{"compound": "Σ9 [1-10] (771)//(-5-57) asymmetrical tilt boundary in FCC Al", "method": "r2SCAN", "remark": "not checked against measurements", "work of separation [J/m²]": 1.53}
{"compound": "Si₃H₈* → SiH₃SiH₂* + SiH₃* on Si-terminated RhSi(011) (MnP-type, b < a < c)", "method": "harmonic transition-state theory on RPBE//rev-vdW-DF2", "remark": "it probably has a faster way to split; only an estimate, as no saddle converged; the reactant is unbound in this method, so this means little", "200 °C forward rate constant, log10(k/s⁻¹)": 5.7, "300 °C forward rate constant, log10(k/s⁻¹)": 7.1, "400 °C forward rate constant, log10(k/s⁻¹)": 8.2}
{"compound": "gallium arsenide", "system": "O(As), charge-state-specific ground-state geometry", "method": "DD-r2SCAN", "lowest principal elastic dipole moment at charge +1 and E_F = E_v (positive sign: defect expands the lattice) [eV]": -10.0, "intermediate principal value of the elastic dipole tensor (positive = expansive) for charge state +1, Fermi level at the VBM [eV]": -10.0, "P_1 in the +1 charge state for E_F = E_v (elastic dipole principal values ordered P_1 ≥ P_2 ≥ P_3, positive for dilatation of the crystal) [eV]": 1.1}
{"compound": "amorphous indium gallium oxide with an atomic In:Ga ratio of 1:1", "system": "O atom (bonded to 3 Ga; 3.92 Å from the defect) at interstitial H (charge -1; as H on metal; nearest metals Ga at 1.6 Å, Ga at 2.0 Å, Ga at 2.8 Å, In at 3.2 Å and In at 3.2 Å)", "method": "r2SCAN", "remark": "not checked against measurements; a learned potential made the glass; usually not the lowest form at this charge; without the cell's charged background, about 0.2 eV higher per unit of positive charge; with the core hole its sign may differ", "initial-state O 1s binding energy relative to the average for oxygen in the defect-free film [eV]": 0.23, "initial-state ΔBE(O 1s) vs. the same atom without the defect [eV]": -0.25}